Calculated properties

Task: estimate the HSE result for V_O near the a-Al2O3/bixbyite-In2O3(001) interface (d = 4.1 Å from interface 2 into a-Al2O3, local coordination 3 × Al) (remark: one site in one model; one charge is only metastable; a nearby site is lower; a lower state of another sort isn't counted; not converged with the cell's size; a lower structure may be missing; this method missed its lab check; includes rebonding).
Answer: vertical level above valence band of bixbyite In2O3 (charge +1 to +2) 2.01 eV, lattice relaxation energy following the vertical +1 → +2 transition 2.76 eV and configuration coordinate displacement ΔQ for the +2/+1 transition 8.3 amu^½ Å